Calculated properties

## orthorhombic LiSr3As2H (Pnma)
r2SCAN results
hull distance: 0.0 meV/atom
cohesive energy per atom: 3.33 eV/atom
ρ: 4.11 g/cm³

## orthorhombic Nb2O(PO4)2 (Cmce)
r2SCAN results
hull distance: 73 meV/atom
cohesive energy per atom: 6.05 eV/atom
ρ: 3.96 g/cm³